Calculated properties

[DFT-PBEsol] ZnTi2N MAX phase: lowest ω_opt(Γ) (< 0 if imaginary) = 84.57 cm^-1
[DFT-PBEsol] CdLi2I4 in P-42m, biaxial ε_∥ = -1.2%, (001) plane: E_strained − E_unstrained = 0.393 meV atom⁻¹, direction-averaged in-plane stress σ_ip (positive for tension) = -0.136 GPa
[DFT-HSE06] AuY2LiO2Te2 in P-4m2, under uniaxial strain of +2.4% in the [100] direction, other dimensions fixed: calculated minimum direct band gap = 1.906 eV, E_strained − E_unstrained = 4.884 meV atom⁻¹, uniaxial stress (tension positive) = 3.236 GPa
[DFT-PBEsol] BaHfAs2O8 in P-3: calculated minimum direct band gap = 3.963 eV
[DFT-PBEsol] Ga in Cmcm: near-Fermi-level density of states (DOS, window half-width ≈ 0.2 eV) = 0.347 states/eV per atom, avg. Fermi velocity v_F = 14.14 10⁵ m/s
[DFT-HSE06] SnAg2BaS2Se2 in C2, biaxial ε_∥ = +2%, (001) plane: V/N = 27.9 Å³/atom
[DFT-PBEsol] fergusonite NbLuO4 in C2/c: ΔE_f = -3.20 eV atom⁻¹
[DFT-PBEsol] BiNaK2 in P63/mmc, biaxial ε_∥ = -2%, (0001) plane: V/N = 37.7 Å³/atom
[DFT-HSE06] IrMoGeSi in Cmmm: ΔE_f = -0.24 eV atom⁻¹
[HSE06+D3] CdAt2 in R-3m, under an applied pressure of 1 GPa: V/N = 37.4 Å³/atom
[DFT-PBEsol] Sc3InN4 in Pm-3m, at 3 GPa: V/N = 11.4 Å³/atom
[rVV10+SOC] Sn2SSeTe2 in P3m1: near-Fermi-level density of states (DOS, window half-width ≈ 0.2 eV) = 0.415 states/eV per atom
[DFT-PBEsol] AgZr2As4 in P-4m2: ΔE_f = -0.71 eV atom⁻¹
[DFT-HSE06] zircon-type VBiO4, biaxial ε_∥ = +0.8%, (001) plane: calculated band gap = 3.83 eV
[PET-OMat-S (machine-learned potential)] Mg2NaRbAs2 in P4mm: c44 = 9.12 GPa, Poisson's ratio (Hill) = 0.222, v_L (polycrystal) = 3.340 km/s, transverse elastic wave velocity in the polycrystal = 1.997 km/s, θ_D^el = 217.4 K
[DFT-PBEsol] NbTi5 in P6/mmm (remark: doubtful: the cell and its end members may not have kept one structure): enthalpy of mixing ΔH_mix with respect to pure P6/mmm titanium and P6/mmm niobium = 20.62 meV atom⁻¹
[AM05] IrTi5 in P4/mmm: V/N = 15.9 Å³/atom
[DFT-r2SCAN] AuTiSi2 in P4/mmm: crystal density = 8.348 g/cm³, average nearest-neighbor distance = 2.720 Å, length of lattice vector a = 4.080 Å, c-axis lattice parameter = 3.598 Å, ⟨d_NN⟩ (Si site, 12-fold coordination) = 2.775 Å
[AM05] VHfN2 in I41/amd (remark: not the ground state): magnetic moment per atom = 0.29 μB per atom
[DFT (LDA)] AlCa3O in Pm-3m: ΔE_f = -1.41 eV atom⁻¹
[Stillinger-Weber (force field)] 8H-ZnS in P63mc, +1.6% biaxial strain in the (11-20) plane: E_strained − E_unstrained = 3.013 meV atom⁻¹, direction-averaged in-plane stress σ_ip (positive for tension) = 1.500 GPa
[r2SCAN+rVV10] Al2AgNiRu in I4mm, biaxial ε_∥ = +2.25%, (001) plane: calculated band gap = 0.00 eV
[HISS] NbTiPb2O6 in P4/mmm: V/N = 12.5 Å³/atom
[DFT (LDA)] CdInPS in R3m: ΔE_f = -0.44 eV atom⁻¹